First-principles data

Crystal & Symmetry & Case & Functional & Remark & Result \\
\hline
CuAlSnSe4 & I-4 & Sn on Cu's site & hybrid DFT (HSE06) & further charges may be stable & transition level above valence band (+3/+2) 0.24 eV; transition level below conduction band (+3/+2) 1.34 eV; transition level above valence band (+2/+1) 0.36 eV; transition level below conduction band (+2/+1) 1.22 eV; transition level above valence band (+1/0) 1.56 eV; transition level below conduction band (+1/0) 0.02 eV \\
triclinic Mo2Ag2O7 & - & Cd_Ag, site 2i at 0.23 0.73 0.54 & r2SCAN with HSE06 band edges & further charges may be stable & unpaired electrons (charge +1) 0.00; unpaired electrons (charge 0) 1 \\
orthorhombic V2CaO5 & Pmmn & - & r2SCAN+U & - & calculated band gap 1.7 eV \\
Ca3Ir(CN)3 & P63/m & (0001) surface, ending in Ca3Ir(CN)3 over Ca3Ir(CN)3 & DFT (r2SCAN) & - & surface energy 0.7 J/m2 \\
monoclinic IrSiSe & P2_1/c & - & DFT (r2SCAN) & - & calculated least direct gap 1.32 eV; calculated band gap with spin-orbit coupling 1.16 eV \\
monoclinic La2LiSbO6 & P2_1/c & (10-1) slab, terminated by O over O and O, from the bulk band edges & DFT (r2SCAN) & - & ionization energy 6.5 eV \\
α-Si3N4 & P31c & Be_Si, site 6c at 0.09 0.83 0.29 & hybrid DFT (HSE06) & further charges may be stable & emission width at 300 K (electron capture at charge -1) 0.72 eV \\
orthorhombic Ga2PtBa & Cmcm & (010) slab, terminated by Ba over 2 Ga & DFT (r2SCAN) & - & surface energy 0.7 J/m2 \\
trigonal Cu2SrGeS4 & P3_221 & (10-10) slab, terminated by S over S and Sr, from the bulk band edges & DFT (r2SCAN) & - & electron affinity 3.4 eV \\
trigonal K2TeO3 & P-3 & Nd_Te & DD-RSH-CAM & 4f levels left out & transition level above valence band (+1/0) 3.74 eV; transition level below conduction band (+1/0) 3.06 eV; transition level above valence band (0/-1) 4.21 eV; transition level below conduction band (0/-1) 2.59 eV \\
orthorhombic Pd3CaP & Aea2 & (100) slab, terminated by half a layer of Ca over Pd & DFT (r2SCAN) & - & outer atoms move out from slab middle (Ca) -0.56 Å \\
triclinic W2CuBiO8 & P-1 & (010) slab, terminated by half a layer of BiCu over O, from the bulk band edges & DFT (r2SCAN) & - & ionization energy 3.8 eV \\